Computed values

With r²SCAN, we obtain for monoclinic La2W3O12 [C2/c] an rms displacement of La along the a axis at 298 K of 0.080 angstrom, a b-axis RMS displacement of La at 298 K of 0.079 angstrom, an rms thermal displacement of La atoms parallel to c at 298 K of 0.082 angstrom, an rms displacement of W along the a axis at 298 K of 0.081 angstrom, a b-axis RMS displacement of W at 298 K of 0.082 angstrom and an rms thermal displacement of W atoms parallel to c at 298 K of 0.086 angstrom.
Calculations on tetragonal BaAuSn3 [I4mm] with r²SCAN yield an rms thermal displacement of Ba atoms parallel to c at 298 K of 0.124 angstrom, a u_rms of Ba perpendicular to c at 298 K of 0.129 angstrom, an rms thermal displacement of Au atoms parallel to c at 298 K of 0.112 angstrom, a u_rms of Au perpendicular to c at 298 K of 0.124 angstrom, an rms thermal displacement of Sn atoms parallel to c at 298 K of 0.108 angstrom and a u_rms of Sn perpendicular to c at 298 K of 0.112 angstrom.
Calculations on Y2MoO6 [C2/c] with r²SCAN yield an rms displacement of Y along the a axis at 298 K of 0.071 angstrom, a b-axis RMS displacement of Y at 298 K of 0.071 angstrom, an rms thermal displacement of Y atoms parallel to c at 298 K of 0.068 angstrom, an rms displacement of Mo along the a axis at 298 K of 0.066 angstrom, a b-axis RMS displacement of Mo at 298 K of 0.070 angstrom and an rms thermal displacement of Mo atoms parallel to c at 298 K of 0.065 angstrom.
Calculations on monoclinic SrCa5Se6 [C2/m] with r2SCAN+rVV10 yield an rms displacement of Sr along the a axis at 298 K of 0.091 angstrom, a b-axis RMS displacement of Sr at 298 K of 0.091 angstrom, an rms thermal displacement of Sr atoms parallel to c at 298 K of 0.091 angstrom, an rms displacement of Ca along the a axis at 298 K of 0.097 angstrom, a b-axis RMS displacement of Ca at 298 K of 0.097 angstrom and an rms thermal displacement of Ca atoms parallel to c at 298 K of 0.097 angstrom.
With r2SCAN+U, we obtain for orthorhombic LiBaMnO3 [Cmcm] an rms displacement of Mn along the a axis at 298 K of 0.067 angstrom, a b-axis RMS displacement of Mn at 298 K of 0.074 angstrom, an rms thermal displacement of Mn atoms parallel to c at 298 K of 0.070 angstrom, an rms displacement of O along the a axis at 298 K of 0.085 angstrom, a b-axis RMS displacement of O at 298 K of 0.126 angstrom and an rms thermal displacement of O atoms parallel to c at 298 K of 0.091 angstrom.
Calculations on K3Lu(PO4)2 [P21/m] with r²SCAN yield an rms displacement of K along the a axis at 298 K of 0.139 angstrom, a b-axis RMS displacement of K at 298 K of 0.129 angstrom, an rms thermal displacement of K atoms parallel to c at 298 K of 0.106 angstrom, an rms displacement of Lu along the a axis at 298 K of 0.085 angstrom, a b-axis RMS displacement of Lu at 298 K of 0.069 angstrom and an rms thermal displacement of Lu atoms parallel to c at 298 K of 0.072 angstrom.
With r²SCAN, we obtain for monoclinic Ag2Ru2O7 [C2/m] an rms displacement of O along the a axis at 298 K of 0.123 angstrom, a b-axis RMS displacement of O at 298 K of 0.179 angstrom and an rms thermal displacement of O atoms parallel to c at 298 K of 0.161 angstrom.
Calculations on orthorhombic TlGeI3 [Pnma] with r2SCAN+rVV10 yield an rms displacement of Tl along the a axis at 298 K of 0.254 angstrom, a b-axis RMS displacement of Tl at 298 K of 0.183 angstrom, an rms thermal displacement of Tl atoms parallel to c at 298 K of 0.202 angstrom, an rms displacement of Ge along the a axis at 298 K of 0.161 angstrom, a b-axis RMS displacement of Ge at 298 K of 0.163 angstrom and an rms thermal displacement of Ge atoms parallel to c at 298 K of 0.154 angstrom.
Calculations on KFe3(SO4)2(OH)6 [R-3m] with r2SCAN+U yield an rms thermal displacement of K atoms parallel to c at 298 K of 0.092 angstrom, a u_rms of K perpendicular to c at 298 K of 0.139 angstrom, an rms thermal displacement of Fe atoms parallel to c at 298 K of 0.091 angstrom, a u_rms of Fe perpendicular to c at 298 K of 0.075 angstrom, an rms thermal displacement of H atoms parallel to c at 298 K of 0.179 angstrom and a u_rms of H perpendicular to c at 298 K of 0.142 angstrom.
With r²SCAN, we obtain for α-NbPd3 an rms thermal displacement of Nb atoms parallel to c at 298 K of 0.065 angstrom, a u_rms of Nb perpendicular to c at 298 K of 0.064 angstrom, an rms thermal displacement of Pd atoms parallel to c at 298 K of 0.067 angstrom and a u_rms of Pd perpendicular to c at 298 K of 0.066 angstrom.
With r²SCAN, we obtain for Sc2In [P63/mmc] an rms thermal displacement of Sc atoms parallel to c at 298 K of 0.106 angstrom, a u_rms of Sc perpendicular to c at 298 K of 0.098 angstrom, an rms thermal displacement of In atoms parallel to c at 298 K of 0.095 angstrom and a u_rms of In perpendicular to c at 298 K of 0.088 angstrom.
With r²SCAN, we obtain for ThMn2Ge2 [I4/mmm] an rms thermal displacement of Th atoms parallel to c at 298 K of 0.074 angstrom, a u_rms of Th perpendicular to c at 298 K of 0.067 angstrom, an rms thermal displacement of Mn atoms parallel to c at 298 K of 0.079 angstrom, a u_rms of Mn perpendicular to c at 298 K of 0.080 angstrom, an rms thermal displacement of Ge atoms parallel to c at 298 K of 0.080 angstrom and a u_rms of Ge perpendicular to c at 298 K of 0.075 angstrom.
With r2SCAN+rVV10, we obtain for monoclinic La2YScSe6 [P21/c] an rms displacement of Sc along the a axis at 298 K of 0.100 angstrom, a b-axis RMS displacement of Sc at 298 K of 0.091 angstrom, an rms thermal displacement of Sc atoms parallel to c at 298 K of 0.092 angstrom, an rms displacement of Se along the a axis at 298 K of 0.110 angstrom, a b-axis RMS displacement of Se at 298 K of 0.099 angstrom and an rms thermal displacement of Se atoms parallel to c at 298 K of 0.109 angstrom.
Calculations on antiferroelectric NaCN with r²SCAN yield an rms displacement of N along the a axis at 298 K of 0.176 angstrom, a b-axis RMS displacement of N at 298 K of 0.184 angstrom and an rms thermal displacement of N atoms parallel to c at 298 K of 0.129 angstrom.
Calculations on Y6PdBr10 [P-1] with r2SCAN+rVV10 yield an rms displacement of Br along the a axis at 298 K of 0.148 angstrom, a b-axis RMS displacement of Br at 298 K of 0.146 angstrom and an rms thermal displacement of Br atoms parallel to c at 298 K of 0.145 angstrom.
Calculations on triclinic MgCoGe2O6 [P-1] with r2SCAN+U yield an rms displacement of Ge along the a axis at 298 K of 0.062 angstrom, a b-axis RMS displacement of Ge at 298 K of 0.063 angstrom, an rms thermal displacement of Ge atoms parallel to c at 298 K of 0.063 angstrom, an rms displacement of O along the a axis at 298 K of 0.075 angstrom, a b-axis RMS displacement of O at 298 K of 0.079 angstrom and an rms thermal displacement of O atoms parallel to c at 298 K of 0.079 angstrom.